According to PET-MAD-S 1.6 (machine-learned potential), Ta4AuC2Bi [P-6m2] has a wavenumber of the lowest-lying optical phonon at the Brillouin zone centre (negative if imaginary) of 33.06 1/cm. At the SevenNet-0 (machine-learned potential) level, SnHf3O2 [C2/m] shows a wavenumber of the lowest-lying optical phonon at the Brillouin zone centre (negative if imaginary) of -26.76 1/cm. At the PBEsol level, AgRu4Ir [P3m1] shows a wavenumber of the lowest-lying optical phonon at the Brillouin zone centre (negative if imaginary) of 56.54 1/cm. At the PET-OMat-S (machine-learned potential) level, AgCo2Nb [Fm-3m] shows a wavenumber of the lowest-lying optical phonon at the Brillouin zone centre (negative if imaginary) of 177.6 1/cm. At the MACE-MPA-0 (machine-learned potential) level, InNi2MnN [P4/mmm] shows a wavenumber of the lowest-lying optical phonon at the Brillouin zone centre (negative if imaginary) of 88.59 1/cm. According to PBEsol, NbPbO3 [Pm-3m] has a wavenumber of the lowest-lying optical phonon at the Brillouin zone centre (negative if imaginary) of 34.74 1/cm, a reflectivity R(λ = 589 nm) of 18.73 %, a 589 nm refractive index of 0.607, an extinction coefficient at 589 nm of 0.637, a 193 nm refractive index of 2.471 and an extinction coefficient at 193 nm of 2.077. According to MACE-MPA-0 (machine-learned potential), Zn3Pt5 [Cmmm] has a wavenumber of the lowest-lying optical phonon at the Brillouin zone centre (negative if imaginary) of 50.02 1/cm. According to HSE06, AuAgIr8 [P2/m] has a wavenumber of the lowest-lying optical phonon at the Brillouin zone centre (negative if imaginary) of 61.11 1/cm. At the MACE-MPA-0 (machine-learned potential) level, Sn5GePb4 [Cm] shows a wavenumber of the lowest-lying optical phonon at the Brillouin zone centre (negative if imaginary) of 24.21 1/cm. According to PET-OMat-S (machine-learned potential), NaBrI6 [R-3m] has a wavenumber of the lowest-lying optical phonon at the Brillouin zone centre (negative if imaginary) of -53.97 1/cm. According to PET-OMat-S (machine-learned potential), Rh4MnZr5 [P4/mmm] has a wavenumber of the lowest-lying optical phonon at the Brillouin zone centre (negative if imaginary) of 35.87 1/cm. At the PET-OMat-S (machine-learned potential) level, Pt7Ni5 [Pmm2] shows a wavenumber of the lowest-lying optical phonon at the Brillouin zone centre (negative if imaginary) of 64.85 1/cm. At the r2SCAN level, silicon(IV) oxide [P21/c] shows a wavenumber of the lowest-lying optical phonon at the Brillouin zone centre (negative if imaginary) of 11.80 1/cm. According to MACE-MPA-0 (machine-learned potential), AuCo3Ca2 [R-3m] has a wavenumber of the lowest-lying optical phonon at the Brillouin zone centre (negative if imaginary) of 55.40 1/cm. According to MACE-MPA-0 (machine-learned potential), MoHfMn2O8 [Cmmm] has a wavenumber of the lowest-lying optical phonon at the Brillouin zone centre (negative if imaginary) of 48.16 1/cm. At the Stillinger-Weber (force field) level, ZnHgSSe [P63mc] shows a wavenumber of the lowest-lying optical phonon at the Brillouin zone centre (negative if imaginary) of 40.18 1/cm. According to SevenNet-0 (machine-learned potential), Sc3InO [Pm-3m] has a wavenumber of the lowest-lying optical phonon at the Brillouin zone centre (negative if imaginary) of 73.35 1/cm. At the r2SCAN level, LiK2Sb [Cmcm] shows a wavenumber of the lowest-lying optical phonon at the Brillouin zone centre (negative if imaginary) of 62.03 1/cm. According to GAM, Cs2UO4 [I4/mmm] has a wavenumber of the lowest-lying optical phonon at the Brillouin zone centre (negative if imaginary) of 64.92 1/cm, an ε_∞ (isotropic average) of 4.254, a long-wavelength index of refraction (isotropic average) of 2.062 and a Δn (n_e − n_o) of -0.345. At the GFN1-xTB (tight binding) level, CuAu-ordered Ga2PAs shows a wavenumber of the lowest-lying optical phonon at the Brillouin zone centre (negative if imaginary) of 75.38 1/cm. According to HSE06, CoIn4 [Im-3m] has a wavenumber of the lowest-lying optical phonon at the Brillouin zone centre (negative if imaginary) of 23.88 1/cm. At the rVV10 level, Bi2Sc2Tl2S [I4/mmm] shows a wavenumber of the lowest-lying optical phonon at the Brillouin zone centre (negative if imaginary) of 27.14 1/cm. At the PET-OMat-S (machine-learned potential) level, Al4Ir5Hf [P4/mmm] shows a wavenumber of the lowest-lying optical phonon at the Brillouin zone centre (negative if imaginary) of 47.51 1/cm. According to rVV10, Zr3S4Te2 [C2/m] has a wavenumber of the lowest-lying optical phonon at the Brillouin zone centre (negative if imaginary) of 54.86 1/cm.